Co2FeO4 (cobalt iron oxide) [Imma, No. 74] by r2SCAN => elastic shear modulus 71 GPa, Young's modulus E 190 GPa
PaP2 [P4/nmm] by r2SCAN+rVV10 => elastic shear modulus 69 GPa, Young's modulus E 176 GPa